compound & case & method & remark & ΔG_rxn at 25 °C [kJ/mol] \\
\hline
process S(O)2(OH)(OOH) + SiH2(OH)(AsH2) → H2SO4 + SiH2(OH)(OAsH2) in the aqueous phase & 1 molar in pure water, molecules treated as undissociated, explicit solvent omitted & PBE0-D3(BJ)/SMD//B3LYP-D4 & checked against only a few measurements & -388.7 \\
process NH2OH + SiF2(OH)(CH2SiH3) → SiH3(CH3) + SiF2(OH)(ONH2) in the aqueous phase & 1 molar in pure water, molecules treated as undissociated, explicit solvent omitted & PBE0-D3(BJ)/SMD//B3LYP-D4 & checked against only a few measurements & -62.8 \\
reaction CH3COOH + SiF3(N(SiH3)2) → SiF3(OC(O)(CH3)) + SiH3(NHSiH3) in aqueous solution & 1 molar in pure water, molecules treated as undissociated, explicit solvent omitted & PBE0-D3(BJ)/SMD//B3LYP-D4 & checked against only a few measurements & 5.4 \\
reaction of Ga(NH2)2(NH3)(NHGa(NH2)2(NH3)) with H2O2 in water to yield Ga(NH2)2(NH3)(OOH) and Ga(NH2)3(NH3) & 1 molar in pure water, molecules treated as undissociated, explicit solvent omitted & LC-ωPBE-D3(BJ)/SMD//B3LYP-D4 & checked against only a few measurements & -13.1 \\
the aqueous reaction H2O2 + GeF2(OH)(SiH3) → H2O + GeF2(OH)(OSiH3) & undissociated molecules at 1 mol/L in pure water, no explicit solvent & LC-ωPBE-D3(BJ)/SMD//B3LYP-D4 & checked against only a few measurements & -413.6 \\
the aqueous reaction HF + Ti(OH)(OSiH3)3 → SiH3(OH) + TiF(OH)(OSiH3)2 & undissociated molecules at 1 mol/L in pure water, no explicit solvent & PBE0-D3(BJ)/SMD//B3LYP-D4 & checked against only a few measurements; the continuum hydrates HF too weakly & -27.1 \\
process S(O)2(OH)(OOH) + GeH(OH)(SiH3)2 → H2SO4 + GeH(OH)(SiH3)(OSiH3) in the aqueous phase & 1 molar in pure water, molecules treated as undissociated, explicit solvent omitted & PBE0-D3(BJ)/SMD//B3LYP-D4 & checked against only a few measurements & -447.3 \\
the aqueous reaction H3PO4 + Hf(OH)(OSiH3)3 → P(O)(OH)2(OHf(OH)(OSiH3)2) + SiH3(OH) & undissociated molecules at 1 mol/L in pure water, no explicit solvent & LC-ωPBE-D3(BJ)/SMD//B3LYP-D4 & checked against only a few measurements & -7.8 \\